First-principles data

Task: estimate the HSE result for AgCoPd2As2 (P-4m2).
Answer: net magnetization 0.37 μ_B/atom

Q: What does LDA give for orthorhombic RhPt₂Zn (No. 65)?
A: The enthalpy of formation is -0.31 eV/atom.